Calculated properties

PET-OMat-S (machine-learned potential) predicts that MgScIrNi in F-43m has a GH of 47.85 GPa, a Hill-averaged Young's modulus of 127.4 GPa, an elastic stiffness constant C11 of 159.2 GPa, an elastic stiffness constant C12 of 108.9 GPa, an elastic stiffness constant C44 of 73.54 GPa and a Poisson's ratio (Voigt–Reuss–Hill average) of 0.331.

PET-OMat-S+D3(BJ) (machine-learned potential) predicts that KLi5Bi2 in P3m1 has a GH of 13.74 GPa, a Hill-averaged Young's modulus of 33.54 GPa, an elastic stiffness constant C11 of 54.18 GPa, an elastic stiffness constant C12 of 12.27 GPa, an elastic stiffness constant C13 of 5.55 GPa and an elastic stiffness constant C33 of 32.54 GPa.

PET-OMAD-S (machine-learned potential) gives CdMg3O4 in No. 47 a GH of 89.27 GPa, a Hill-averaged Young's modulus of 224.3 GPa, a Poisson's ratio (Voigt–Reuss–Hill average) of 0.256, a longitudinal sound velocity vl (polycrystalline) of 7.415 km s⁻¹, a speed of sound (shear waves, polycrystal) of 4.244 km s⁻¹ and a Debye temperature from elastic constants of 642.3 K.

PET-OMAD-S+D3(BJ) (machine-learned potential) gives C8GeSi7 in No. 115 a GH of 169.9 GPa, a Hill-averaged Young's modulus of 403.7 GPa, an elastic stiffness constant C11 of 478.7 GPa, an elastic stiffness constant C12 of 31.02 GPa, an elastic stiffness constant C13 of 138.6 GPa and an elastic stiffness constant C33 of 366.2 GPa.

DFT-PBEsol predicts that Ag2MgSSe3Si in No. 8 has a GH of 15.44 GPa, a Hill-averaged Young's modulus of 42.58 GPa, a Poisson's ratio (Voigt–Reuss–Hill average) of 0.379, a longitudinal sound velocity vl (polycrystalline) of 4.097 km s⁻¹ and a speed of sound (shear waves, polycrystal) of 1.809 km s⁻¹.

PET-MAD-S 1.6 (machine-learned potential) predicts that BeHgS2 in No. 26 has a GH of 32.52 GPa, a Hill-averaged Young's modulus of 85.06 GPa, a Poisson's ratio (Voigt–Reuss–Hill average) of 0.308, a longitudinal sound velocity vl (polycrystalline) of 4.471 km s⁻¹, a speed of sound (shear waves, polycrystal) of 2.355 km s⁻¹ and a Debye temperature from elastic constants of 291.9 K.

SevenNet-l3i5+D3(BJ) (machine-learned potential) gives Ge3S4Se4Si in No. 44 (remark: doubtful: it relaxed to a cell whose proportions differ from the given one's by over 8%) a GH of 6.54 GPa, a Hill-averaged Young's modulus of 17.31 GPa, an ω_max(Γ) of the simulation cell of 501.7 cm^-1, an energy of mixing ΔE_mix (reference states: SiSSe and GeSSe, both in space group Cmmm) of 1.704 meV per atom and a Poisson's ratio (Voigt–Reuss–Hill average) of 0.324.

SevenNet-0 (machine-learned potential) gives lithium indium sulfide in No. 164 a GH of 15.25 GPa, a Hill-averaged Young's modulus of 40.66 GPa, an elastic stiffness constant C11 of 89.55 GPa, an elastic stiffness constant C12 of 44.80 GPa, an elastic stiffness constant C13 of 11.35 GPa and an elastic stiffness constant C33 of 65.93 GPa.

PET-OMat-S+D3(BJ) (machine-learned potential) gives Sb4Se3 in No. 62 (remark: doubtful: it relaxed to a cell whose proportions differ from the given one's by over 8%) a GH of 10.54 GPa, a Hill-averaged Young's modulus of 27.19 GPa and a Poisson's ratio (Voigt–Reuss–Hill average) of 0.290.

DFT-PBEsol predicts that GaIn2S6Sc in No. 6 has a GH of 16.41 GPa, a Hill-averaged Young's modulus of 42.43 GPa, a Poisson's ratio (Voigt–Reuss–Hill average) of 0.293, a longitudinal sound velocity vl (polycrystalline) of 3.878 km s⁻¹ and a speed of sound (shear waves, polycrystal) of 2.098 km s⁻¹.

DFT-PBEsol predicts that In4P3Sb in I-42m has a GH of 28.57 GPa, a Hill-averaged Young's modulus of 73.91 GPa, an elastic stiffness constant C11 of 84.91 GPa, an elastic stiffness constant C12 of 46.92 GPa and an elastic stiffness constant C13 of 47.14 GPa.

PET-OMAD-S+D3(BJ) (machine-learned potential) predicts that Cu3Se3TeV in No. 160 has a GH of 22.87 GPa, a Hill-averaged Young's modulus of 58.71 GPa, an elastic stiffness constant C11 of 69.59 GPa, an elastic stiffness constant C12 of 26.74 GPa, an elastic stiffness constant C13 of 34.11 GPa and an elastic stiffness constant C33 of 80.86 GPa.

SevenNet-l3i5 (machine-learned potential) gives Sn2PbO6 in Cm a GH of 38.36 GPa, a Hill-averaged Young's modulus of 101.8 GPa, an ω_max(Γ) of the simulation cell of 668.6 cm^-1, an energy of mixing ΔE_mix (reference states: PbO2 and SnO2, both in space group C2/m) of 14.13 meV per atom, a Poisson's ratio (Voigt–Reuss–Hill average) of 0.327 and a longitudinal sound velocity vl (polycrystalline) of 4.566 km s⁻¹.

PET-OMat-S (machine-learned potential) predicts that NiPdPtSi3 in No. 160 has a GH of 28.06 GPa, a Hill-averaged Young's modulus of 78.73 GPa, an elastic stiffness constant C11 of 166.7 GPa, an elastic stiffness constant C12 of 130.0 GPa, an elastic stiffness constant C13 of 104.4 GPa and an elastic stiffness constant C33 of 204.4 GPa.

MACE-MPA-0 (machine-learned potential) gives BiCdInMg in No. 47 (remark: doubtful: it relaxed to a cell whose proportions differ from the given one's by over 8%) a GH of 8.21 GPa, a Hill-averaged Young's modulus of 23.17 GPa, a Poisson's ratio (Voigt–Reuss–Hill average) of 0.411, a longitudinal sound velocity vl (polycrystalline) of 2.720 km s⁻¹, a speed of sound (shear waves, polycrystal) of 1.059 km s⁻¹ and a Debye temperature from elastic constants of 120.5 K.

PET-OMAD-S (machine-learned potential) gives Mo6PtAg in Pm-3 a GH of 90.87 GPa, a Hill-averaged Young's modulus of 243.6 GPa, an elastic stiffness constant C11 of 448.9 GPa, an elastic stiffness constant C12 of 156.3 GPa, an elastic stiffness constant C44 of 65.40 GPa and a Poisson's ratio (Voigt–Reuss–Hill average) of 0.340.